DFT results

[r2SCAN+rVV10] a-SiO2 with OH:Si = 1:6 (Si36O75H6 cell), reaction Si-O + H2S → Si-SH + H-O of one molecule with one Si-O bond, one 1.61 Å bond screened for a low transition-state energy, first shell of attacked Si: 4 O, of leaving O: 2 Si at 140° from the bond, before the molecule is introduced (remark: the glass is a bond-switching model): atoms-in-molecules (AIM) charge on the Si undergoing attack = 3.26 e, AIM charge on the departing oxygen atom = -1.62 e
[r2SCAN+rVV10] amorphous SiOCN with 11 at.% H (Si40O40N18C10H14 model), reaction Si-C + H2S → Si-SH + H-C of one molecule with one Si-C bond, at one 1.86 Å bond picked as typical, with the attacked Si bonded to 2 O, 1 N and 1 C, and the leaving C to 2 H and 2 Si at angles of 109°, 110° and 112° to the bond, before the molecule comes (remark: the glass is a bond-switching model): atoms-in-molecules (AIM) charge on the Si undergoing attack = 3.12 e, AIM charge on the departing carbon atom = -1.48 e
[r2SCAN+rVV10] silicon (amorphous, hydrogenated, 10 at.% H, cell formula H12Si108), reaction Si-Si + HCl → Si-Cl + H-Si of one molecule with one Si-Si bond, at one 2.29 Å bond picked for a low transition state, with the attacked Si bonded to 4 Si, and the leaving Si to 4 Si at angles of 62°, 111° and 138° to the bond, at the transition state (remark: a learned potential made the glass; the attacked bond doesn't fully break): atoms-in-molecules (AIM) charge on the Si undergoing attack = 0.12 e, AIM charge on the departing silicon atom = -0.24 e, Bader charge q of the Cl from the incoming molecule = -0.54 e, partial charge (Bader) on the transferred H = -0.01 e
[r2SCAN+rVV10] hydrogenated amorphous silicon carbonitride (SiCN:H) with 21% H (modelled as Si46N32C26H28), reaction Si-H + H2 → Si-H + H2 of one molecule with one Si-H bond, at one 1.49 Å bond picked as typical, with the attacked Si bonded to 1 H, 2 N and 1 C, and the leaving H to 1 Si, in the product (remark: the glass is a bond-switching model): atoms-in-molecules (AIM) charge on the Si undergoing attack = 2.90 e, q_Bader(attacking H of the molecule) = -0.67 e